DFT results

According to r2SCAN+U, Cu2GaAlO2(AsO4)2 in P2_1, No. 4 has a per-atom electron population of the occupied O(2p) states of 5.0 and a centroid of the occupied O 2p PDOS (E_VBM = 0) of -2.54 eV.

At the r2SCAN level, Pd2Pt3Al3 in Immm shows a per-atom electron population of the occupied Pd(4d) states of 9.3, a mean energy of the filled palladium 4d states measured from the Fermi level of -2.99 eV, a per-atom electron population of the occupied Pt(5d) states of 9.1, a mean energy of the filled platinum 5d states measured from the Fermi level of -3.91 eV, a per-atom electron population of the occupied Al(3p) states of 2.1 and a mean energy of the filled aluminum 3p states measured from the Fermi level of -4.74 eV.

At the r2SCAN level, Ti3Rh4Au in P4/mmm, No. 123 shows a per-atom electron population of the occupied Ti(3d) states of 2.7, a mean energy of the filled titanium 3d states measured from the Fermi level of -2.99 eV, a per-atom electron population of the occupied Rh(4d) states of 8.3, a mean energy of the filled rhodium 4d states measured from the Fermi level of -3.27 eV, a per-atom electron population of the occupied Au(5d) states of 9.6 and a mean energy of the filled gold 5d states measured from the Fermi level of -4.97 eV.

At the r2SCAN level, NbCrB4 in Immm, No. 71 shows a per-atom electron population of the occupied Nb(4d) states of 4.1, a mean energy of the filled niobium 4d states measured from the Fermi level of -4.46 eV, a per-atom electron population of the occupied Cr(3d) states of 5.0, a mean energy of the filled chromium 3d states measured from the Fermi level of -2.55 eV, a per-atom electron population of the occupied B(2p) states of 2.5 and a mean energy of the filled boron 2p states measured from the Fermi level of -5.78 eV.

According to r2SCAN, BaRh4B in P6/mmm, No. 191 has a per-atom electron population of the occupied Ba(5p) states of 5.9, a mean energy of the filled barium 5p states measured from the Fermi level of -12.75 eV, a per-atom electron population of the occupied Rh(4d) states of 8.3, a mean energy of the filled rhodium 4d states measured from the Fermi level of -2.39 eV, a per-atom electron population of the occupied B(2p) states of 2.3 and a mean energy of the filled boron 2p states measured from the Fermi level of -4.25 eV.

At the r2SCAN level, La3Mg4In4 in Immm, No. 71 shows a per-atom electron population of the occupied In(5p) states of 2.9 and a mean energy of the filled indium 5p states measured from the Fermi level of -1.50 eV.

At the r2SCAN level, chinleite-(Nd) (NaNd(SO4)2·H2O) shows a per-atom electron population of the occupied O(2p) states of 4.9 and a centroid of the occupied O 2p PDOS (E_VBM = 0) of -2.68 eV.

According to r2SCAN+rVV10, SrCaHgAs2 in Cmc21 has a per-atom electron population of the occupied Hg(5d) states of 9.9, a centroid of the occupied Hg 5d PDOS (E_VBM = 0) of -7.54 eV, a per-atom electron population of the occupied As(4s) states of 1.8, a centroid of the occupied As 4s PDOS (E_VBM = 0) of -10.51 eV, a per-atom electron population of the occupied As(4p) states of 4.7 and a centroid of the occupied As 4p PDOS (E_VBM = 0) of -2.06 eV.

At the r2SCAN+rVV10 level, C12H9NO3 in P-1, No. 2 shows a per-atom electron population of the occupied C(2p) states of 2.8, a centroid of the occupied C 2p PDOS (E_VBM = 0) of -4.95 eV, a per-atom electron population of the occupied H(1s) states of 0.7, a centroid of the occupied H 1s PDOS (E_VBM = 0) of -5.94 eV, a per-atom electron population of the occupied O(2p) states of 4.5 and a centroid of the occupied O 2p PDOS (E_VBM = 0) of -4.12 eV.

According to r2SCAN, Ce2O(AsO4)2 in Cmce, No. 64 has a per-atom electron population of the occupied Ce(5d) states of 1.3, a centroid of the occupied Ce 5d PDOS (E_VBM = 0) of -2.48 eV, a per-atom electron population of the occupied Ce(4f) states of 0.9, a centroid of the occupied Ce 4f PDOS (E_VBM = 0) of -1.00 eV, a per-atom electron population of the occupied As(4s) states of 0.5 and a centroid of the occupied As 4s PDOS (E_VBM = 0) of -7.64 eV.

At the r2SCAN level, Ti2Mn2RhIrAl2 in P-4m2, No. 115 shows a per-atom electron population of the occupied Ir(5d) states of 8.0, a mean energy of the filled iridium 5d states measured from the Fermi level of -4.05 eV, a per-atom electron population of the occupied Al(3p) states of 2.5 and a mean energy of the filled aluminum 3p states measured from the Fermi level of -3.71 eV.

At the r2SCAN level, NH4KI2 in I41/amd shows a per-atom electron population of the occupied I(5p) states of 5.7 and a centroid of the occupied I 5p PDOS (E_VBM = 0) of -0.49 eV.

According to r2SCAN, La6Co2Ga in Immm, No. 71 has a per-atom electron population of the occupied La(5d) states of 2.3, a mean energy of the filled lanthanum 5d states measured from the Fermi level of -1.40 eV, a per-atom electron population of the occupied La(4f) states of 0.2, a mean energy of the filled lanthanum 4f states measured from the Fermi level of -1.15 eV, a per-atom electron population of the occupied Co(3d) states of 7.9 and a mean energy of the filled cobalt 3d states measured from the Fermi level of -1.55 eV.

According to r2SCAN, Zn3GeF8 in Cm, No. 8 has a per-atom electron population of the occupied Zn(3d) states of 10, a centroid of the occupied Zn 3d PDOS (E_VBM = 0) of -3.76 eV, a per-atom electron population of the occupied Ge(4s) states of 1.7, a centroid of the occupied Ge 4s PDOS (E_VBM = 0) of -3.55 eV, a per-atom electron population of the occupied Ge(4p) states of 0.9 and a centroid of the occupied Ge 4p PDOS (E_VBM = 0) of -3.39 eV.

According to r2SCAN, Gd3Bi2O8 in Cm has a per-atom electron population of the occupied Gd(5d) states of 1.2, a centroid of the occupied Gd 5d PDOS (E_VBM = 0) of -3.37 eV, a per-atom electron population of the occupied Gd(4f) states of 7.1, a centroid of the occupied Gd 4f PDOS (E_VBM = 0) of -3.28 eV, a per-atom electron population of the occupied Bi(6s) states of 1.6 and a centroid of the occupied Bi 6s PDOS (E_VBM = 0) of -8.80 eV.

At the r2SCAN level, K6Be8O11 in P-1, No. 2 shows a per-atom electron population of the occupied K(3p) states of 5.9, a centroid of the occupied K 3p PDOS (E_VBM = 0) of -12.20 eV, a per-atom electron population of the occupied O(2p) states of 5.1 and a centroid of the occupied O 2p PDOS (E_VBM = 0) of -1.89 eV.